At the r2SCAN level, CuSbF7 (Imma) shows a net magnetization of 0.0 μB/atom.
According to r2SCAN, ordered LaPdSb$_{0.5}$P$_{0.5}$ (P-6m2) has a single-crystal elastic constant C11 of 161 GPa, a single-crystal elastic constant C12 of 94.8 GPa, a single-crystal elastic constant C13 of 61.0 GPa, a single-crystal elastic constant C33 of 112 GPa and a single-crystal elastic constant C44 of 34.1 GPa.